First-principles data

transition-state theory on HSE06-D3(BJ)//r2SCAN+rVV10 run on a-SiO2 slab with 4.1 surface OH per nm², (cyclopentadienyl)tris(dimethylamido)hafnium adsorbed on a full inhibitor layer of butyltrihydroxysilane (bound by Si(nBu)(OH)3 + H* → SiC4H11O2* + H2O; 2.8 per nm²), 1.45 nm² cell (remark: not checked against measurements; one patch of a glass that a learned potential made; the slab has a lower form; with estimated vibrations) finished: Arrhenius E_des for intact molecular desorption at 250 °C = 0.88 eV, log10 of the first-order rate constant for molecular desorption in s⁻¹ at 150 °C = 8.6, log10 of the first-order rate constant for molecular desorption in s⁻¹ at 250 °C = 10.6, log10 of the first-order rate constant for molecular desorption in s⁻¹ at 350 °C = 11.9
HSE06 on r2SCAN geometries run on amorphous multicomponent oxide with In, Ga and Zn cations in a mole ratio of 2:1:3, O atom (of a hydroxyl; neighbours Zn at 2.01 Å (which has 4 O), Ga at 2.19 Å (5 O), In at 2.21 Å (6 O); H at 0.980 Å; 0.98 Å from the defect) at interstitial H (charge +1; as a hydroxyl; nearest metals Zn at 2.3 Å, In at 2.3 Å, Zn at 2.4 Å, Ga at 2.7 Å and Zn at 3.0 Å) (remark: such values missed their lab check; a learned potential made the glass) finished: C_Q (e²qQ/h) of ¹⁷O = -4.98 MHz, ηQ = 0.47
HSE06 on r2SCAN geometries run on amorphous multicomponent oxide with In, Ga and Zn cations in a mole ratio of 2:1:1, O atom (bonded to 1 Ga and 2 Zn at 1.83 to 1.96 Å), defect-free, quenched sample 7 (remark: such values missed their lab check; a learned potential made the glass) finished: C_Q (e²qQ/h) of ¹⁷O = 5.50 MHz
RPBE//rev-vdW-DF2 run on CH2C(CH2)NH adsorbed on the Al-terminated θ-CuAl2(001) surface (remark: the same calculation in rev-vdW-DF2 missed its lab check; the surface itself rearranges) finished: ΔE_form with CH4, NH3 and H2 gases as the energy reference = 2.84 eV
r2SCAN+rVV10//rev-vdW-DF2 run on CH3CC adsorbed on the Si-terminated NiSi2(111) surface (remark: the same calculation in rev-vdW-DF2 missed its lab check) finished: energy of formation from CH4(g) and H2(g) = 4.49 eV
one-shot HSE06 on r2SCAN+rVV10 orbitals and geometries run on freestanding ZrO2 membrane with (111) faces and 3 cation layers, derived from the polar oIII polymorph (Pca2_1), polar axis c, with 1 × (F⁻ added on the positive face and O replaced by F on the negative face) per 46 Å² cell (remark: not checked against measurements; the k-mesh can miss a band edge) finished: bulk-referenced electron affinity (positive polarization face) = 2.73 eV, EA (bulk band edge, negative polar face) = 2.41 eV
PBEsol on r2SCAN geometries run on copper interstitial in amorphous Zr2Al2O7, charge 0, mean over cells' lowest sites (remark: not checked against measurements; a learned potential made the glass; charge or spin leaves the guest in some cells; the glass settled further in some cells) finished: solution energy relative to bulk Cu = 2.33 eV, solution energy relative to a free Cu atom = -1.75 eV
r2SCAN-D4/SMD//B3LYP-D4 run on SiF3(SnH3) + H2O2 → SiF3(OSnH3) + H2O (in water), undissociated molecules at 1 mol/L in pure water, no explicit solvent (remark: checked against only a few measurements) finished: G(products) − G(reactants) at 25 °C = -470.9 kJ/mol
rev-vdW-DF2//r2SCAN+rVV10 run on initially bare Mo(110), after adsorbing 1.2 Cl per nm², removal of one surface atom as Mo(g), 0.84 nm² cell (remark: not checked against measurements; an upper bound) finished: removal energy at the easiest site found, with any ligands taken from the surface = 7.94 eV
r2SCAN-D4//ωB97X-D3(BJ) run on vapor-phase elimination of atomic Cl from ZrH3Cl to give ZrH3 (remark: not checked against measurements) finished: bond dissociation energy (BDE) at 0 K = 5.30 eV
r2SCAN meta-GGA run on gallium nitride (GaN), complex of Si at the Ga position and F at an interstitial site, charge 0 finished: Ga Bader charge averaged over 2 atoms located 3.4 Å from the center of the defect = 1.62 e, q_Bader(Ga) for one atom 3.5 Å from the defect center = 1.61 e, Ga Bader charge averaged over 2 atoms located 4.8 Å from the center of the defect = 1.61 e
DLPNO-CCSD(T)/CBS//B3LYP-D4 plus ωB97M-V/SMD solvation run on the aqueous cleavage of the Si-F bond of SiH2(SiH3)-F (a cluster model of silicon after a halogen's etch) by water (helped by HF), 3 further explicit waters, etchant at 1 mol/L, associative path (remark: this method missed its lab check) finished: reactant-complex free energy at 25 °C, referenced to the free reactants = 33.2 kJ/mol, free energy of the adduct intermediate relative to the isolated reactants at 25 °C = 36.9 kJ/mol, ΔG_TS2 (Si-F breaking + 2 H transfers, T = 25 °C, relative to the free reactants) = 72.3 kJ/mol, ΔGPC relative to isolated reactants (T = 25 °C) = 52.4 kJ/mol
r2SCAN meta-GGA run on cuprous oxide (Cu2O) (Pn-3m), N at the O position, in its lowest form at each charge (remark: the supercell may bias an open shell's anisotropy; not checked against measurements) finished: lowest principal value of the force dipole tensor at defect charge q = +1, Fermi level at the top of the valence band (positive when it dilates the crystal) = -2.0 eV, elastic dipole P_mid (intermediate eigenvalue, positive for outward expansion of the crystal), charge +1, EF = VBM = -1.8 eV, highest principal component of the elastic dipole tensor, P_max (charge state +1, Fermi level at the valence band maximum, positive for expansion of the host) = 0.5 eV
r2SCAN meta-GGA run on the Mo-rich antiphase boundary on (0 0 1) with displacement vector 1/3[0 0 -1] in C11b MoSi2 (remark: not checked against measurements) finished: APBE at the chemical potential of elemental Si = 2.133 J/m2
HISS run on silicon dangling bond with three oxygen back bonds near the interface between SiO2 and Si(001) (model 2), 2.6 Å into the amorphous SiO2 from interface 1, total charge 0, reaction: Si-H + HF → Si-F + H2 (remark: one path at one site in one model; not checked against measurements) finished: energy of the initial state with respect to a lone neutral passivated site and a free HF molecule = -0.16 eV, transition-state energy ETS referenced to the isolated neutral passivated dangling bond and HF(g) = 1.56 eV, relative energy of the final state (zero = neutral passivated site alone + HF gas) = -1.34 eV, reaction energy from isolated reactants to isolated products = -1.38 eV
B2GP-PLYP-D3(BJ)//ωB97X-D3(BJ) run on the gas-phase ion-pair formation e⁻ + CF3Br → CF2Br⁺ + F⁻ + e⁻ (remark: not checked against measurements) finished: thermodynamic threshold (T = 0 K) = 10.09 eV
r2SCAN-D4//ωB97X-D3(BJ) run on protonolysis reaction BBr3(g) + HCOOH(g) → BBr2OCHO(g) + HBr(g) finished: 298 K reaction enthalpy = -22.3 kJ/mol
B3LYP-D4/C-PCM run on intermediate in the aqueous cleavage of the Zn-O bond of Zn(OH)(H2O)2-OSn(OH)3 (a cluster model of an oxide of In, Ga, Zn or Sn, such as IGZO or ITO) by HF, 3 further explicit waters, etchant at 1 mol/L, a path on which the metal first binds the new group; at this point: with the bond whole and a new group other than water on the metal finished: internuclear distance of the scissile Zn–O bond to the leaving group = 1.997 Å, zinc–fluorine distance in the new bond = 1.873 Å, angle between the newly formed bond and the leaving-group bond = 121 deg
r2SCAN meta-GGA run on antipolar orthorhombic (Pbca) Hf0.25Zr0.75O2, stress-free, one quasi-random Zr24Hf8O64 cell (remark: not checked against measurements) finished: energy referenced to the polar Pca21 structure = -11.5 meV per formula unit
PBEsol on HSE06 geometries run on silicon (Si), Mn on a lattice site, charge +1, spin 1, about Td symmetry, nucleus: Si with 3 Si at 2.35 Å and 1 Mn at 2.49 Å, 2.49 Å from the atom with the most spin, mean of 4 alike (remark: may be spin-contaminated; the isotropic part lacks core polarization) finished: isotropic ²⁹Si hyperfine parameter A_iso = 39.6 MHz, b(²⁹Si) (A∥ = a + 2b) = 7.27 MHz
RPBE//rev-vdW-DF2 run on SiH adsorbed on the Si-terminated Mo3Si(110) surface (remark: the same calculation in rev-vdW-DF2 missed its lab check; some starts fell apart, so it may be short-lived) finished: energy of formation from SiH4(g) and H2(g) = -0.39 eV
LAK on r2SCAN geometries run on amorphous multicomponent oxide with In, Ga and Zn cations in a mole ratio of 1:3:6, O atom (bonded to 1 In, 1 Ga and 1 Zn; 3.25 Å from the defect) at an O vacancy holding one H (charge +1; as H on metal; the missing O was bonded to 1 In, 1 Ga and 1 Zn; nearest metals Ga at 2.0 Å, Zn at 2.3 Å, In at 2.7 Å, Zn at 3.3 Å and Zn at 3.5 Å) (remark: such values missed their lab check; a learned potential made the glass; includes a lasting rearrangement of the glass) finished: C_Q (e²qQ/h) of ¹⁷O = 3.94 MHz
r2SCAN meta-GGA run on ScOsGe (P-62m), r2SCAN structure finished: resistivity–mean free path product for transport along a, constant-λ approximation = 322 ×10⁻¹⁶ Ω m², resistivity–mean free path product for transport along c, constant-λ approximation = 11.8 ×10⁻¹⁶ Ω m², resistivity-mean free path product ρλ in the constant-λ approximation (from the orientationally averaged conductivity) = 32.9 ×10⁻¹⁶ Ω m²
LC-ωPBE-D3(BJ)/SMD//B3LYP-D4 with no outer waters run on the aqueous conversion of [Cr(HPO4)(H2O)5]⁺ (octahedral, quartet, ligand bound by 1 phosphoryl O, protonated at phosphoryl O) to [Cr(HPO4)(H2O)4]⁺ (octahedral, quartet, ligand bound by 2 phosphoryl O, protonated at phosphoryl O), balanced by liquid water; ligand, in any protonation state: phosphate (remark: not checked against measurements) finished: standard free energy change ΔG° at 25 °C = 5.8 kJ/mol